Calculated properties

According to HSE, zinc on the indium site in InAsS₄ in I4̄, no. 82 (on 1 of 5 sublattice sites) (remark: doubtful: the moment doesn't fit the electron count, so bands are partly filled on this k-mesh) has a calculated max. energy gap near EF of 2.894 eV, a calculated ε(lowest unoccupied) − ε(highest occupied) of 0.000 eV, a net spin magnetic moment per cell of 0.500 μB and a maximum spin magnetic moment on a single atom of 0.052 μB.
At the r²SCAN level, CaMgAgGaSe₄ in I4̄, no. 82 shows an electron effective mass m* of 0.20 m_0.
At the HSE level, the Zr₂Ag₄Zn₃ (0 0 1) surface in Fmmm, no. 69 (20.1 Å thin film) shows an average DOS within approximately ±0.2 eV of the Fermi level of 0.439 states/eV per atom.
At the HSE12s level, a neutral Y-on-La antisite (site 1 of 3) in La5Y3Sb8 in R-3m (32-atom cell) shows a calculated ε(lowest unoccupied) − ε(highest occupied) of 0.000 eV.
According to GGA-PBEsol, the CoCuAl₃ (112̄0) surface in R3m, no. 160 (8.2 Å thin film) has a γ_surf of 1.34 J m-2.
At the r²SCAN level, antimony on the aluminum site in γ′-Ni₃Al in Pm3̄m, no. 221 (on 1 of 8 sublattice sites) (remark: doubtful) shows a net spin magnetic moment per cell of 6.27 μB.
According to HSE, the Ag₂CdSiS₃Se (0 1 0) surface in Cm, no. 8 (7.8 Å thin film) has an average nearest-neighbour interatomic distance of 2.284 angstrom, a slab thickness d between the centres of the outermost atoms of 7.795 angstrom and a smallest interatomic separation of 2.055 angstrom.
At the r²SCAN level, Cu₂SnSeTe₂ in Cmc2₁, no. 36 shows a reflectance at 589 nm of 31.83 %, a refractive index at 589 nm of 2.832, an Im(ñ) at 589 nm of 1.390, a refractive index at 193 nm of 2.004 and an Im(ñ) at 193 nm of 2.076.
At the PET-OMat-S (machine-learned potential) level, neutral antisite gold on the copper sublattice (next to 1 Au, 1 Cu and 6 Sn) in AuCu₃Sn₂Bi₂ in P3m1, no. 156 (vs. pure elements, 32 atoms/cell) shows a ΔEf of -0.36 eV.
At the r²SCAN+rVV10 level, a sheet of MgGeF4 in P1 (2 layers) shows a harmonic average of the effective mass of holes over crystal directions of 2.290 m_0.
At the r²SCAN level, the Ti₅NbCo₆ (0 1 0) surface in Immm, no. 71 (9.7 Å thin film) shows an average DOS within approximately ±0.2 eV of the Fermi level of 0.818 states/eV per atom.
According to r²SCAN, ScLaSe₃ in P2₁/m, no. 11 has a V/N of 27.4 Å^3/atom.